First-principles data

Formula & Space group & Functional & Result \\
\hline
Mg$_2$FeO$_2$(BO$_3$) ludwigite & - & r2SCAN+U & field gradient Vzz (Fe) 6.12 ×10²¹ V/m²; field gradient's asymmetry (Fe) 0.67; field gradient Vzz (B) 2.74 ×10²¹ V/m²; field gradient's asymmetry (B) 0.11; quadrupole coupling size (B) 2.69 MHz; highest NQR line (B) 1.35 MHz \\
Po2 S1 Sb2 & R$\bar{3}$m & HSE06 & calculated band gap 0.00 eV \\